Calculated properties

Within r2SCAN+rVV10, BiVSe4 (Cm) (at 2 GPa) is found to have an electronic DOS in a window of about ±0.2 eV centered on the Fermi energy of 0.482 states/eV per atom, a spin polarisation of the electronic states near the Fermi level of 4.85 % and a largest single-site spin moment (m<sub>max</sub>) of 1.052 μ_B.